[transition-state theory on rev-vdW-DF2//r²SCAN+rVV10 (no better than guessing on published processes)] bare W(110) versus amorphous SiO2 with 4.1 OH per nm², initial uptake of HfCl4 after the inhibitor 1-hexyne (100 Pa; a layer with a one-molecule gap in each cell wherever it stays), precursor at 10 Pa (remark: this method missed its lab check on sticking probabilities; first steps on ideal surfaces, not a film's selectivity; one patch of a glass that a learned potential made; the limits are for a further step that takes 1 s or no time; the slab has a lower form; this approach missed its lab check on selectivity; uptake on W(110) is rough): lower limit of log10 of the uptake-rate ratio W(110)/SiO₂ at 250 °C = -17.4, lower limit of log10 of the uptake-rate ratio W(110)/SiO₂ at 350 °C = -16.8, upper limit of the common logarithm of the uptake rate on W(110) divided by that on SiO₂, 250 °C = -15.7, upper limit of the common logarithm of the uptake rate on W(110) divided by that on SiO₂, 350 °C = -13.2